Simulation summary

compound, system, functional, remark, log₁₀[k_∞(100 °C)/(cm³ molec⁻¹ s⁻¹)], log₁₀[k_∞(200 °C)/(cm³ molec⁻¹ s⁻¹)], log₁₀[k_∞(300 °C)/(cm³ molec⁻¹ s⁻¹)], log₁₀[k_∞(400 °C)/(cm³ molec⁻¹ s⁻¹)]
the gas-phase ligand exchange Ir(acac)(CO)2 + SiH2Cl2 → IrH(CO)2 + SiHCl2OC(CH3)(CHC(CH3)(O)), acac: acetylacetonate, transition-state theory with Eckart tunneling on PW6B95-D3(BJ)//ωB97X-D3(BJ), not checked against measurements, -27.7, -25.1, -23.3, -22.1
gas-phase reaction Al(CH3)3 + Si(OH)(OSiH3)3 → Al(CH3)2(OH) + Si(CH3)(OSiH3)3, second reactant: a molecular model of a lone silanol; surface modeled: silica, transition-state theory with Eckart tunneling on PBE0-D3(BJ)//ωB97X-D3(BJ), not checked against measurements, -19.5, -18.9, -18.4, -18.1
gas-phase oxidative addition NbCp(CO)3 + H2 → NbH2Cp(CO)3, -, transition-state theory with Eckart tunneling on r2SCAN-D4//ωB97X-D3(BJ), "the same calculation in ωB97M-V missed its lab check on rates; in ωB97M-V at 300 °C it's limited by collisions, so only an upper bound; overstated, as the saddle lies below the reactants; may be far slower at low pressure", -8.8, -8.8, -8.7, -8.8
homogeneous gas reaction in which Al(CH₃)₂Cl and SiCl₄ swap ligands to yield Al(CH₃)Cl₂ and SiCl₃CH₃, -, transition-state theory with Eckart tunneling on r2SCAN-D4//ωB97X-D3(BJ), not checked against measurements, -27.7, -25.2, -23.4, -22.2
protolytic elimination of HCl from SiCl₄ + CH₃CH(CH₃)OH to form SiCl₃OCH(CH₃)₂ in the gas phase, -, transition-state theory with Eckart tunneling on PBE0-D3(BJ)//ωB97X-D3(BJ), "the same calculation in ωB97M-V missed its lab check on rates; part of the path wasn't followed, so the barrier may be higher", -22.6, -21.0, -20.0, -19.2
the gas-phase addition MoO2F2 + HCl → MoO(OH)ClF2, -, transition-state theory with Eckart tunneling on PW6B95-D3(BJ)//ωB97X-D3(BJ), "not checked against measurements; part of the path wasn't followed, so the barrier may be higher; may be far slower at low pressure", -21.1, -19.5, -18.4, -17.6
gas-phase reaction MoOF4 + Si(NH2)4 → Mo(NHSi(NH2)3)(OH)F4, second reactant: a molecular model of an amino group; surface modeled: silicon nitride, transition-state theory with Eckart tunneling on PBE0-D3(BJ)//ωB97X-D3(BJ), "not checked against measurements; another of the model's groups binds in the highest saddle, which may lie too low; part of the path wasn't followed, so the barrier may be higher", -27.0, -24.7, -23.2, -22.1
the gas-phase reaction Ru(chd)(CO)2 + SiH3OH → RuH(OSiH3)(chd)(CO)2, "second reactant: a molecular model of a lone silanol, in its smallest model; surface modeled: silica; chd: 1,3-cyclohexadiene", transition-state theory with Eckart tunneling on ωB97M-V//ωB97X-D3(BJ), not checked against measurements, -25.5, -23.4, -22.0, -21.0
gas-phase reaction Hf(CH3)2Cp2 + Si(OH)(CH3)(OSiH3)2 → Hf(OSi(CH3)(OSiH3)2)(CH3)2Cp + CpH, second reactant: a molecular model of a silanol beside a methyl; surface modeled: a low-k organosilicate, transition-state theory with Eckart tunneling on PW6B95-D3(BJ)//ωB97X-D3(BJ), "not checked against measurements; part of the path wasn't followed, so the barrier may be higher", -25.4, -23.8, -22.6, -21.8
homogeneous gas-phase silylation step TiI₄ + SiH₂Cl₂ → Ti(SiHCl₂)I₃ + HI, -, transition-state theory with Eckart tunneling on ωB97M-V//ωB97X-D3(BJ), not checked against measurements, -39.6, -34.1, -30.5, -28.0
protolytic elimination of HCl from SiHCl₃ + HI to form SiHCl₂I in the gas phase, -, transition-state theory with Eckart tunneling on ωB97M-V//ωB97X-D3(BJ), this method missed its lab check on rates, -36.9, -31.8, -28.4, -26.0
homogeneous gas reaction in which TaI₅ and Al(C₂H₅)₃ swap ligands to yield Ta(C₂H₅)I₄ and Al(C₂H₅)₂I, -, transition-state theory with Eckart tunneling on r2SCAN-D4//ωB97X-D3(BJ), "not checked against measurements; overstated, as the saddle lies below the reactants", -14.1, -14.6, -14.9, -15.1
gas-phase ligand exchange Rh(C2H4)2(acac) + AlH3 → RhH(C2H4)2 + AlH2(acac), acac: acetylacetonate, transition-state theory with Eckart tunneling on PW6B95-D3(BJ)//ωB97X-D3(BJ), "not checked against measurements; in ωB97M-V at 300 °C it's limited by collisions, so only an upper bound; overstated, as the saddle lies below the reactants", -9.4, -9.3, -9.3, -9.2
protolytic elimination of HCl from SiH₂Cl₂ + H₂O₂ to form SiH₂ClOOH in the gas phase, -, transition-state theory with Eckart tunneling on ωB97M-V//ωB97X-D3(BJ), "this method missed its lab check on rates; part of the path wasn't followed, so the barrier may be higher", -23.8, -21.7, -20.3, -19.3
the gas-phase protolysis SiH(CH3)3 + CH3OH → SiH(CH3)2(OCH3) + CH4, -, transition-state theory with Eckart tunneling on r2SCAN-D4//ωB97X-D3(BJ), the same calculation in ωB97M-V missed its lab check on rates, -36.6, -31.9, -28.7, -26.5
gas-phase abstraction Ru(chd)(CO)3 + H → Ru(cyclo[CH2CHCHCHCHCH])(CO)3 + H2, "chd: 1,3-cyclohexadiene", transition-state theory with Eckart tunneling on r2SCAN-D4//ωB97X-D3(BJ), not checked against measurements, -9.0, -9.2, -9.3, -9.4